| Compound | Space group | System | Theory | Remark | log10 of the chlorine solubility (atoms per host atom) at 100 °C | log10 of the chlorine solubility (atoms per host atom) at 400 °C | log10 of the chlorine solubility (atoms per host atom) at 800 °C |
|---|---|---|---|---|---|---|---|
| niobium(IV) carbide | Fm-3m, No. 225 | Cl at an interstitial site (Cl(i)), Cl pushes one C aside and takes its lattice position, HCl/H2 atmosphere at 1 bar of each gas, barring compound formation | r2SCAN+rVV10 on rescaled r2SCAN geometries | not checked against measurements; the defect's cell may have distorted, which slightly raises its energy; the small cell strains the interstitial, raising its energy | -105.4 | -60.1 | -39.0 |
| dinickel silicide | Pnma, No. 62 | Cl at an interstitial site (Cl(i)), p(HCl) = p(H2) = 1 bar, assuming no compound formation | r2SCAN+rVV10 on rescaled r2SCAN geometries | not checked against measurements; the small cell strains the interstitial, raising its energy | -98.8 | -57.3 | -37.9 |
| Ni3Si | Pm-3m | interstitial Cl, under 1 bar each of HCl and H2, if no compound forms | DFT (r2SCAN) | not checked against measurements; the small cell strains the interstitial, raising its energy | -106.6 | -61.0 | -39.7 |